Simulation summary

Sc2Ge2Te5 [No. 160] by OFR2 -> near-Fermi-level density of states (DOS, window half-width ≈ 0.4 eV) 0.196 states/eV per atom
AgTlSn2Cl6 [P1], neutral Ag-on-Sn antisite (6-fold site), 30-atom cell by TASK -> calculated largest eigenvalue gap in the neighborhood of the Fermi level 3.643 eV, calculated HOMO-LUMO gap 0.000 eV
ordered AgIn0.5Ga0.5SeTe [No. 5], (1 0 0) slab, 9.3 Å thick film by HSE06 (remark: doubtful: the cells may differ in a second way, such as a distortion that only some of them made, so their differences needn't come from the stated change) -> electron affinity χ 3.64 eV
KPdH [No. 63] by HISS+SOC -> effective mass of electrons 0.51 m_e
MnPd2O6 [No. 162], atomically thin sheet, 2-layer-thick film by r2SCAN -> net magnetic moment μ 0.33 μB/atom
CoPdHf3Si4 [Cm] by PET-OMat-S (machine-learned potential) -> bulk elastic modulus 159 GPa
NaHCl2 [Pnnm] by r2SCAN -> directionally averaged hole effective mass (harmonic mean) 1.407 m_e
W3GaAl3Ge2 [No. 5], neutral C in an interstitial position, vs. pure elements, 27 atoms/cell by HSE06 (remark: doubtful: it includes the strain energy of another functional's geometry) -> defect formation energy 2.33 eV